DFT results

BiIn3Se6 (space group No. 6) by PET-OMat-S+D3(BJ) (machine-learned potential) => atomic volume 25.8 Å³ per atom
MgZn2O3 (space group Immm) by PBEsol on HSE06 bands + spin-orbit coupling => 300 K electron mobility averaged over x, y and z 295.1 cm²/Vs
As2BaBeSr (space group No. 36) by GGA-PBEsol => theoretical density 4.590 g/cm^3, nearest-neighbor distance averaged over all atoms 2.630 Å, cell length a 4.102 Å, lattice parameter b 15.98 Å, c-axis length 8.474 Å, average nearest-neighbor distance at the 4-coordinate Be site 2.532 Å
O6SnSrTe (space group No. 149) by GGA-PBEsol => directionally averaged hole effective mass (harmonic mean) 4.044 mₑ, Voigt–Reuss–Hill shear modulus 45.30 GPa, E_VRH 117.2 GPa, single-crystal elastic constant C11 214.4 GPa, single-crystal elastic constant C12 103.8 GPa
Rh2YZn3 (space group No. 191) by r²SCAN => ρph(300 K) in the ab plane 22.10 uOhm cm, ρph(300 K) along c 10.48 uOhm cm, λep 0.329, mean free path of electrons at 300 K 8.533 nm
In2NiSc3 (space group No. 123) by HSE => total magnetic moment per atom 0.10 Bohr magnetons per atom
CuLuSSe (space group No. 156) by r²SCAN => calculated lowest direct bandgap 2.043 eV
GeMg2O4 (space group No. 70) by MGGAC => calculated lowest direct bandgap 4.300 eV; vs measured: GeMg2O4 (spinel, Fd-3m): optical gap 5.1 eV (film, spectroscopic ellipsometry)
In4B2As3Sb3 (space group P3m1), on the lattice of Ga4B2As3Sb3 by TM => calculated Eg 0.00 eV
HfPdAuIn (space group Imm2) by r²SCAN+SOC => atomic volume 18.2 Å³ per atom
MoPb2 (space group No. 140) by HSE => ΘD (elastic) 287.4 K
BaF6Te (space group No. 12) by HSE (remark: doubtful) => calculated lowest direct bandgap 5.655 eV, directionally averaged hole effective mass (harmonic mean) 1.030 mₑ, Voigt–Reuss–Hill shear modulus 13.41 GPa, E_VRH 36.12 GPa, Poisson's ratio (Voigt–Reuss–Hill average) 0.346, longitudinal acoustic velocity (polycrystalline average) 4.302 km s⁻¹
Bi2KMg4Sb (space group No. 123), +0.8% uniaxial strain along [001] by HSE => wavenumber of the lowest-lying optical phonon at the Brillouin zone centre (negative if imaginary) 41.83 cm^-1
ordered IrIn0.5Ga0.5 (space group No. 123) by r²SCAN => cell length a 2.987 Å, c-axis length 6.860 Å, theoretical density 15.44 g/cm^3, nearest-neighbor distance averaged over all atoms 2.665 Å
Cs2PoCl6 (space group Fm-3m) by rMS-RPBEl => E_form -1.36 eV/atom
Mn2S6Ti (space group No. 164) by PBEsol+DMFT => largest lasting magnetic moment of any d shell in the paramagnetic regime 3.163 μB, maximum equal-time d-shell moment 3.397 μB
AcCuTeO6 (space group P312) by MACE-MPA-0 (machine-learned potential) => atomic volume 14.3 Å³ per atom
FeGa (space group No. 63) by HSE (remark: not the ground state) => total magnetic moment per atom 1.34 Bohr magnetons per atom
Ir3Mg (space group No. 44), at 3 GPa by LDA => atomic volume 13.9 Å³ per atom
BC3Sc3 (space group No. 123) by r²SCAN => atomic volume 12.3 Å³ per atom
InGa2AlP4 (space group P3m1) by PET-MAD-S 1.6 (machine-learned potential) => E_form -0.51 eV/atom
Cu2NiSr (space group No. 160) by PET-OMat-S (machine-learned potential) => single-crystal elastic constant C44 12.98 GPa, Poisson's ratio (Voigt–Reuss–Hill average) 0.308, longitudinal acoustic velocity (polycrystalline average) 4.033 km s⁻¹, polycrystalline transverse sound velocity 2.125 km s⁻¹, ΘD (elastic) 263.1 K
monoclinic As2Se3 (space group No. 14), -3% uniaxial strain along [001], other dimensions held by rVV10 => E_strained − E_unstrained 6.185 meV/atom, stress along the uniaxial loading direction (positive for tension) -2.558 GPa
S2Zr (space group No. 166) by vdW-DF-C09 => atomic volume 22.4 Å³ per atom